Calculations on In2AlP2N (space group Cm) with DFT-PBEsol yield a ΔH_f of -0.29 eV atom⁻¹.
Calculations on Nb₃HfO₆ (space group R3̄) with mTASK yield an electron effective mass of 2.70 mₑ.
With DFT-PBEsol, we obtain for strontium metavanadate (space group C2/m) (under biaxial strain of +1.6% in the (010) plane) (remark: without LO-TO splitting) a maximum zone-center phonon frequency (no LO-TO splitting) of 914 1/cm.
Calculations on AgScSSe (space group R3m) with LAK yield a cell volume per atom of 23.5 Å3/atom.
With DFT-HSE06, we obtain for A15 IrV₃ (space group Pm3̄n) (sheared by +0.75% between the [001] and [110] axes) (remark: doubtful: the differences between the cells may be largely numerical noise or rounding; without LO-TO splitting) a maximum zone-center phonon frequency (no LO-TO splitting) of 332 1/cm.
With HSEsol, we obtain for WMnBaO₆ (space group P312) ([112̄0] axis strained uniaxially by -2%) a largest single-site spin moment (m_max) of 2.929 μB.
With DFT-r2SCAN, we obtain for AlGaB₂N₄ (space group Amm2) (under biaxial strain of -0.8% in the (001) plane) a strain-induced change in total energy of 1.831 meV atom⁻¹ and an average in-plane normal stress (+ tensile, − compressive) of -4.090 GPa.
Calculations on KTlI2 (space group R3m) (+1.5% uniaxial strain along [11-20]) with DFT-HSE06 yield a lowest zone-centre optic mode frequency (negative when imaginary) of 34.54 1/cm.